{"compound": "amorphous SiO2 with 4.1 OH per 100 Å² of surface", "system": "tricarbonyl(trimethylenemethane)ruthenium adsorbed, 1.45 nm² cell", "method": "transition-state theory on HSE06-D3(BJ)//r2SCAN+rVV10", "remark": "not checked against measurements; one patch of a glass that a learned potential made; the reference surface relaxed to a lower form; the slab has a lower form", "Arrhenius activation energy of molecular desorption (250 °C) [eV]": 0.82, "log10 of the rate constant of molecular desorption in s⁻¹ (150 °C)": 7.9, "log10 of the rate constant of molecular desorption in s⁻¹ (250 °C)": 9.8, "log10 of the rate constant of molecular desorption in s⁻¹ (350 °C)": 11.0, "log10 of the rate constant of molecular desorption in s⁻¹ (450 °C)": 11.9}